According to optB88-vdW//rev-vdW-DF2, the reaction Ni(iPr-dad)2* → Ni(iPr-dad)* + iPr-dad* on Ni/Si-terminated NiSi(111) precovered with 7.8 Ni per nm² (1.54 nm² cell, iPr-dad: 1,4-diisopropyl-1,4-diazabutadiene) (remark: the same calculation in rev-vdW-DF2 missed its lab check on clean surfaces' barriers; DFT didn't follow the whole path) has an activation barrier from the adsorbed reactant of 1.19 eV and an energy of the transition state relative to the gas-phase reactant of -1.90 eV.